Calculated properties

Within PBEsol on HSE06 geometries, the B_Ga–Ga_As center in zinc-blende GaAs (charge -1, spin 1/2, about Cs symmetry, nucleus: As with 4 Ga at 2.45 to 2.51 Å, 3.95 Å from the atom with the most spin, mean of 2 alike) is found to have a quadrupole coupling constant e²qQ/h of ⁷⁵As of 22.2 MHz and a local spin population from Voronoi analysis of 0.072 electrons. The As_N–Mg_Ga center in alpha-GaN (charge 0, spin 1/2, about C3v symmetry, nucleus: As with 3 Ga at 2.28 to 2.29 Å and 1 Mg at 2.52 Å, part of the defect and with the most spin) was studied in r²SCAN on HSE06 geometries, where its quadrupole coupling constant e²qQ/h of ⁷⁵As equals 193 MHz and its local spin population from Voronoi analysis equals 0.478 electrons.